With r²SCAN+rVV10, we obtain for Cs2RbAg3Bi2 [R-3m] an electron density of states mass of 0.47 m_e, an effective density of conduction states at 300 K of 8e+18 per cm³, a distance to the next conduction band of 0.46 eV, a hole mass of 0.89 m_e, a hole density of states mass of 3.5 m_e and an effective density of valence states at 300 K of 1.7e+20 per cm³. Calculations on CaAl2Te4 [Cccm] with r²SCAN+rVV10 yield an electron density of states mass of 0.31 m_e, an effective density of conduction states at 300 K of 4.4e+18 per cm³, a distance to the next conduction band of 0.78 eV, a hole mass of 0.55 m_e, a hole density of states mass of 1.1 m_e and an effective density of valence states at 300 K of 2.8e+19 per cm³. Calculations on ordered WSe0.5S1.5 [P-6m2] with r²SCAN+rVV10 yield an electron density of states mass of 2.2 m_e, an effective density of conduction states at 300 K of 8.1e+19 per cm³, a distance to the next conduction band of 0.00 eV, a hole mass of 0.74 m_e, a hole density of states mass of 0.77 m_e and an effective density of valence states at 300 K of 1.7e+19 per cm³. Calculations on Tl2BiScTe4 [P2/m] with r²SCAN+rVV10 yield an electron density of states mass of 0.35 m_e, an effective density of conduction states at 300 K of 5.2e+18 per cm³, a distance to the next conduction band of 0.15 eV, a hole mass of 0.29 m_e, a hole density of states mass of 0.29 m_e and an effective density of valence states at 300 K of 4e+18 per cm³.